{"compound": "MgHf2C", "space_group": "P63/mmc", "method": "LDA", "remark": "doubtful: it includes the strain energy of another functional's geometry", "formation energy [eV/atom]": -0.51}
{"compound": "ordered Zn0.5Cd0.5Te", "space_group": "Pmc21", "method": "B3LYP", "calculated band gap [eV]": 2.08}
{"compound": "AsGa2N", "space_group": "R3m", "method": "r2SCAN", "resistivity from phonons at 300 K (in the basal plane) [μΩ cm]": 40.84, "resistivity from phonons at 300 K (along c) [μΩ cm]": 80.20, "electron-phonon coupling constant λ": 0.233, "electrons' mean free path at 300 K [nm]": 14.19}
{"compound": "Rh2O3(II)-type In2O3", "system": "-0.75% uniaxial strain along [010]", "method": "HSE06", "calculated smallest direct gap [eV]": 2.522, "experiment": "unstrained In2O3 (cubic, Ia-3): band gap 2.8 eV"}
{"compound": "BeZnS2", "space_group": "R3m", "system": "+1.6% biaxial strain in the (0001) plane, other dimensions held", "method": "HSE06+BSE", "refractive index at 589 nm with excitons": 2.517}
{"compound": "LiRhSiZr", "space_group": "F-43m", "method": "LDA", "bulk modulus [GPa]": 165}
{"compound": "Se5Tl2", "space_group": "I4/m", "method": "DD-r2SCANH", "calculated smallest direct gap [eV]": 1.495}
{"compound": "HgTe", "space_group": "C222", "method": "HSE06", "density of states within about 0.4 eV of the Fermi level [states/eV per atom]": 0.036}
{"compound": "ordered Hg0.2Zn0.8S0.8Te0.2", "space_group": "R3m", "method": "r2SCAN", "mean electron effective mass [m_e]": 0.14}
{"compound": "Al7Hf", "space_group": "Fm-3m", "system": "on the lattice of HfGa7", "method": "PBEsol", "density of states within about 0.2 eV of the Fermi level [states/eV per atom]": 0.544}
{"compound": "alpha-CdO4S", "system": "at 8 GPa", "method": "r2SCAN", "shear modulus (Hill average) [GPa]": 36.18, "Young's modulus (Hill average) [GPa]": 98.67, "Poisson's ratio (Hill average)": 0.364, "longitudinal speed of sound in a polycrystal [km/s]": 5.737, "transverse speed of sound in a polycrystal [km/s]": 2.655}
{"compound": "GeInSb2", "space_group": "R-3m", "method": "PET-OMat-S (machine-learned potential)", "lowest optical phonon at the zone centre (negative if imaginary) [cm⁻¹]": 70.63}